DFT results

crystal	symmetry	theory	result
Y3Si3O10F	P21/c	DFT-r2SCAN	average net Bader charge per Y atom 2.33 e; average net Bader charge per Si atom 3.32 e; average net Bader charge per O atom -1.61 e; average net Bader charge per F atom -0.82 e
FrRb4Au5	P4/mmm	DFT-r2SCAN	average net Bader charge per Fr atom 0.77 e; average net Bader charge per Rb atom 0.78 e; average net Bader charge per Au atom -0.78 e